DFT results

With r²SCAN+rVV10 shifted to the HSE06 gap, we obtain for SnSrO2 in Pmmn an energy at which direct absorption first reaches 10 per micrometre of 1.90 eV and a η_max of an ideal 0.5 μm thick solar cell (direct transitions only) of 23.6 %.
Calculations on OsTlCsCl6 in C2 with r²SCAN+rVV10 shifted to the HSE06 gap yield an energy at which direct absorption first reaches 10 per micrometre of 1.91 eV and a η_max of an ideal 0.5 μm thick solar cell (direct transitions only) of 22.1 %.
With r²SCAN shifted to the HSE06 gap, we obtain for Ba2SrCu3F14 in C2/c an energy at which direct absorption first reaches 10 per micrometre of 1.97 eV and a η_max of an ideal 0.5 μm thick solar cell (direct transitions only) of 15.8 %.
Calculations on HfK2Br6 in Fm-3m with r²SCAN+rVV10 shifted to the HSE06 gap yield an energy at which direct absorption first reaches 10 per micrometre of 4.57 eV, a direct absorption coefficient at 589 nm of 0.00 per μm and a η_max of an ideal 0.5 μm thick solar cell (direct transitions only) of 0.0 %.
Calculations on C in Fd-3m with r²SCAN shifted to the HSE06 gap yield an energy at which direct absorption first reaches 10 per micrometre of 7.09 eV, a direct absorption coefficient at 589 nm of 0.00 per μm and a η_max of an ideal 0.5 μm thick solar cell (direct transitions only) of 0.0 %.
Calculations on VMg6O8 in Fm-3m with r²SCAN+U shifted to the HSE06 gap yield an energy at which direct absorption first reaches 10 per micrometre of 4.82 eV, a direct absorption coefficient at 589 nm of 0.00 per μm and a η_max of an ideal 0.5 μm thick solar cell (direct transitions only) of 2.1 %.
With r²SCAN shifted to the HSE06 gap, we obtain for RhAgF6 in P21/c an energy at which direct absorption first reaches 10 per micrometre of 1.55 eV and a η_max of an ideal 0.5 μm thick solar cell (direct transitions only) of 31.3 %.
Calculations on UCdBa2O6 in Fm-3m with r²SCAN shifted to the HSE06 gap with spin–orbit coupling yield an energy at which direct absorption first reaches 10 per micrometre of 5.49 eV, a direct absorption coefficient at 589 nm of 0.00 per μm and a η_max of an ideal 0.5 μm thick solar cell (direct transitions only) of 0.3 %.
Calculations on ScKFr2F6 in Fm-3m with r²SCAN shifted to the HSE06 gap yield an energy at which direct absorption first reaches 10 per micrometre of 9.07 eV, a direct absorption coefficient at 589 nm of 0.00 per μm and a η_max of an ideal 0.5 μm thick solar cell (direct transitions only) of 0.0 %.
With r²SCAN+U shifted to the HSE06 gap, we obtain for Mn4Be3Si3O12Te in P-43n an energy at which direct absorption first reaches 10 per micrometre of 5.16 eV, a direct absorption coefficient at 589 nm of 0.00 per μm and a η_max of an ideal 0.5 μm thick solar cell (direct transitions only) of 0.0 %.
Calculations on NiPtF6 in Fm-3m with r²SCAN+U shifted to the HSE06 gap yield an energy at which direct absorption first reaches 10 per micrometre of 5.88 eV, a direct absorption coefficient at 589 nm of 0.00 per μm and a η_max of an ideal 0.5 μm thick solar cell (direct transitions only) of 0.0 %.
With r²SCAN+U+rVV10 shifted to the HSE06 gap, we obtain for Rb2NaCrCl6 in Fm-3m an energy at which direct absorption first reaches 10 per micrometre of 4.53 eV, a direct absorption coefficient at 589 nm of 0.00 per μm and a η_max of an ideal 0.5 μm thick solar cell (direct transitions only) of 0.0 %.
With r²SCAN shifted to the HSE06 gap, we obtain for HgNaF3 in P213 an energy at which direct absorption first reaches 10 per micrometre of 5.13 eV, a direct absorption coefficient at 589 nm of 0.00 per μm and a η_max of an ideal 0.5 μm thick solar cell (direct transitions only) of 0.4 %.
With r²SCAN shifted to the HSE06 gap, we obtain for Fr2LuAgF6 in Fm-3m an energy at which direct absorption first reaches 10 per micrometre of 7.91 eV, a direct absorption coefficient at 589 nm of 0.00 per μm and a η_max of an ideal 0.5 μm thick solar cell (direct transitions only) of 0.0 %.
With r²SCAN shifted to the HSE06 gap with spin–orbit coupling, we obtain for UCeRb2O6 in Fm-3m an energy at which direct absorption first reaches 10 per micrometre of 3.89 eV, a direct absorption coefficient at 589 nm of 0.00 per μm and a η_max of an ideal 0.5 μm thick solar cell (direct transitions only) of 1.1 %.
Calculations on W2AgBaO8 in P-1 with r²SCAN shifted to the HSE06 gap yield an energy at which direct absorption first reaches 10 per micrometre of 1.91 eV and a η_max of an ideal 0.5 μm thick solar cell (direct transitions only) of 17.2 %.
With r²SCAN+rVV10 shifted to the HSE06 gap, we obtain for Cs2TlIrBr6 in Fm-3m an energy at which direct absorption first reaches 10 per micrometre of 3.39 eV, a direct absorption coefficient at 589 nm of 0.00 per μm and a η_max of an ideal 0.5 μm thick solar cell (direct transitions only) of 5.6 %.
With r²SCAN+rVV10 shifted to the HSE06 gap, we obtain for Rb2LiLuCl6 in Fm-3m an energy at which direct absorption first reaches 10 per micrometre of 7.05 eV, a direct absorption coefficient at 589 nm of 0.00 per μm and a η_max of an ideal 0.5 μm thick solar cell (direct transitions only) of 0.0 %.
Calculations on Zn5Lu2Ba3O11 in F-43m with r²SCAN shifted to the HSE06 gap yield an energy at which direct absorption first reaches 10 per micrometre of 4.99 eV, a direct absorption coefficient at 589 nm of 0.00 per μm and a η_max of an ideal 0.5 μm thick solar cell (direct transitions only) of 0.0 %.
Calculations on Pu3CsF9 in Amm2 with r²SCAN shifted to the HSE06 gap yield an energy at which direct absorption first reaches 10 per micrometre of 1.73 eV and a η_max of an ideal 0.5 μm thick solar cell (direct transitions only) of 17.3 %.
With r²SCAN+rVV10 shifted to the HSE06 gap, we obtain for Fr2AgCmCl6 in Fm-3m an energy at which direct absorption first reaches 10 per micrometre of 6.01 eV, a direct absorption coefficient at 589 nm of 0.00 per μm and a η_max of an ideal 0.5 μm thick solar cell (direct transitions only) of 0.0 %.
With r²SCAN shifted to the HSE06 gap, we obtain for Ba2PdThO6 in Fm-3m an energy at which direct absorption first reaches 10 per micrometre of 4.15 eV, a direct absorption coefficient at 589 nm of 0.00 per μm and a η_max of an ideal 0.5 μm thick solar cell (direct transitions only) of 0.3 %.
Calculations on Sn3MnSr4O12 in Im-3m with r²SCAN+U shifted to the HSE06 gap yield an energy at which direct absorption first reaches 10 per micrometre of 3.94 eV, a direct absorption coefficient at 589 nm of 0.00 per μm and a η_max of an ideal 0.5 μm thick solar cell (direct transitions only) of 1.3 %.
With r²SCAN+rVV10 shifted to the HSE06 gap, we obtain for Na2Tl2Se3 in C2/m an energy at which direct absorption first reaches 10 per micrometre of 1.27 eV and a η_max of an ideal 0.5 μm thick solar cell (direct transitions only) of 21.3 %.
With r²SCAN shifted to the HSE06 gap, we obtain for genthelvite (Be3Zn4Si3O12S) an energy at which direct absorption first reaches 10 per micrometre of 6.44 eV, a direct absorption coefficient at 589 nm of 0.00 per μm and a η_max of an ideal 0.5 μm thick solar cell (direct transitions only) of 0.0 %.
With r²SCAN+rVV10 shifted to the HSE06 gap, we obtain for Cs2KYbBr6 in Fm-3m an energy at which direct absorption first reaches 10 per micrometre of 3.36 eV, a direct absorption coefficient at 589 nm of 0.00 per μm and a η_max of an ideal 0.5 μm thick solar cell (direct transitions only) of 6.0 %.
With r²SCAN+rVV10 shifted to the HSE06 gap, we obtain for Cs3HTe in Pm-3m an energy at which direct absorption first reaches 10 per micrometre of 3.46 eV, a direct absorption coefficient at 589 nm of 0.00 per μm and a η_max of an ideal 0.5 μm thick solar cell (direct transitions only) of 2.8 %.
Calculations on CrScO3 in P213 with r²SCAN+U shifted to the HSE06 gap yield an energy at which direct absorption first reaches 10 per micrometre of 4.98 eV, a direct absorption coefficient at 589 nm of 0.00 per μm and a η_max of an ideal 0.5 μm thick solar cell (direct transitions only) of 0.0 %.
With r²SCAN+rVV10 shifted to the HSE06 gap, we obtain for AlLiRb2Cl6 in Fm-3m an energy at which direct absorption first reaches 10 per micrometre of 6.85 eV, a direct absorption coefficient at 589 nm of 0.00 per μm and a η_max of an ideal 0.5 μm thick solar cell (direct transitions only) of 0.0 %.
Calculations on ZrHfEuRaO6 in F-43m with r²SCAN shifted to the HSE06 gap yield an energy at which direct absorption first reaches 10 per micrometre of 5.38 eV, a direct absorption coefficient at 589 nm of 0.00 per μm and a η_max of an ideal 0.5 μm thick solar cell (direct transitions only) of 6.3 %.
With r²SCAN shifted to the HSE06 gap, we obtain for ReSrBa2O6 in R-3 an energy at which direct absorption first reaches 10 per micrometre of 1.41 eV and a η_max of an ideal 0.5 μm thick solar cell (direct transitions only) of 19.1 %.
Calculations on TlRbCs2F6 in Fm-3m with r²SCAN shifted to the HSE06 gap yield an energy at which direct absorption first reaches 10 per micrometre of 6.94 eV, a direct absorption coefficient at 589 nm of 0.00 per μm and a η_max of an ideal 0.5 μm thick solar cell (direct transitions only) of 0.0 %.